HSE06 run on In5YLa4 (P4/mmm), (110) facet, 8.1 Å film (remark: doubtful: the cell's symmetry or starting geometry may have kept it from a lower structure) finished: density of states N(E) averaged over approximately E_F ± 0.2 eV = 0.989 states/eV per atom
r²SCAN run on ZnMn2Zr3 (P4/mmm), (110) facet, 6.8 Å film finished: density of states N(E) averaged over approximately E_F ± 0.2 eV = 0.822 states/eV per atom, spin polarization ratio near the Fermi energy = -40.13 %, highest spin moment of any atom = 3.142 Bohr magnetons
r²SCAN run on Ti2Ir3Sn2 (R3m), (11-20) surface, 8.8 Å film finished: density of states N(E) averaged over approximately E_F ± 0.2 eV = 0.461 states/eV per atom
PBEsol run on Au4HfSc (C2/m), (010) facet, 7.0 Å film finished: density of states N(E) averaged over approximately E_F ± 0.2 eV = 0.679 states/eV per atom